Calculated properties

With optPBE-vdW, we obtain for Cl substituting for F in PdNF (P-1) (1 in 12) (remark: doubtful: it includes the strain energy of another functional's geometry) a substitution energy E_sub of 1.34 eV.